Simulation summary

[DFT (r2SCAN)] Y2Co3NiP4 (space group P-4m2): ħω_p = 4.05 eV, root-mean-square Fermi velocity = 5.18 ×10⁵ m/s, ρ_0λ product = 16.0 ×10⁻¹⁶ Ω m², minimum plasma energy ħω_p = 1.96 eV, largest principal value of ω_p = 4.76 eV, figure of merit ρλ along the optimal transport axis = 11.7 ×10⁻¹⁶ Ω m²
[DFT (r2SCAN)] YMoSi (space group Pnma): ħω_p = 2.73 eV, root-mean-square Fermi velocity = 3.21 ×10⁵ m/s, ρ_0λ product = 22.4 ×10⁻¹⁶ Ω m², minimum plasma energy ħω_p = 2.17 eV, largest principal value of ω_p = 3.31 eV, figure of merit ρλ along the optimal transport axis = 14.5 ×10⁻¹⁶ Ω m²
[DFT (r2SCAN)] TiTaMnCo (space group F-43m): ħω_p = 3.72 eV, root-mean-square Fermi velocity = 3.76 ×10⁵ m/s, ρ_0λ product = 14.0 ×10⁻¹⁶ Ω m², spin polarization of the current = 42 %
[r2SCAN+U] Cu2V3W(PO4)6 (space group P1): ħω_p = 0.23 eV, root-mean-square Fermi velocity = 0.24 ×10⁵ m/s, ρ_0λ product = 251 ×10⁻¹⁶ Ω m², minimum plasma energy ħω_p = 0.17 eV, largest principal value of ω_p = 0.28 eV, figure of merit ρλ along the optimal transport axis = 171 ×10⁻¹⁶ Ω m²